| Compound | Symmetry | Case | Theory | Result |
|---|---|---|---|---|
| Al1 As2 In3 N1 P1 | Amm2 | - | DFT-LDA | average DOS within approximately ±0.4 eV of the Fermi level 0.170 states/eV per atom |
| Ag1 Ga1 Zr1 | Amm2 | - | rev-vdW-DF2 | average DOS within approximately ±0.4 eV of the Fermi level 0.643 states/eV per atom |
| N1 W1 | P6₃mc | - | BLYP | average DOS within approximately ±0.4 eV of the Fermi level 0.396 states/eV per atom |
| YCoGe | P4/nmm | - | r2SCAN meta-GGA | average DOS within approximately ±0.4 eV of the Fermi level 0.779 states/eV per atom; maximum zone-centre vibrational frequency of the computational cell 252.2 cm⁻¹ |
| Ni3 Ti2 | C2/m | - | HSE06 hybrid DFT | average DOS within approximately ±0.4 eV of the Fermi level 0.564 states/eV per atom |
| Hf3 O8 W1 | Immm | on the lattice of Ir3WO8 | BLYP | average DOS within approximately ±0.4 eV of the Fermi level 0.468 states/eV per atom |
| C1 Nb1 Ti1 | I4₁md | - | HSE06 hybrid DFT | average DOS within approximately ±0.4 eV of the Fermi level 0.452 states/eV per atom |
| Sb4 Si3 | Fd3̄m | - | MS1 | average DOS within approximately ±0.4 eV of the Fermi level 0.579 states/eV per atom |
| Co1 Ir1 Sc8 | P1̄ | - | HSE06 hybrid DFT | average DOS within approximately ±0.4 eV of the Fermi level 0.760 states/eV per atom; maximum zone-centre vibrational frequency of the computational cell 263.3 cm⁻¹ |
| Hf1 Pt1 S5 Te1 Zr1 | Cm | - | BLYP | average DOS within approximately ±0.4 eV of the Fermi level 0.339 states/eV per atom |
| As4 Cd1 Zn1 | P2/m | - | optPBE-vdW | average DOS within approximately ±0.4 eV of the Fermi level 0.368 states/eV per atom; maximum zone-centre vibrational frequency of the computational cell 190.4 cm⁻¹; enthalpy of mixing ΔH_mix from the P3̄m1 end members CdAs₂ and ZnAs₂ 10.82 meV/atom |
| In4 Ni1 Pd3 | Im3̄m | - | DFT-LDA | average DOS within approximately ±0.4 eV of the Fermi level 0.369 states/eV per atom; enthalpy of mixing ΔH_mix from the Pm3̄m end members PdIn and NiIn 20.88 meV/atom |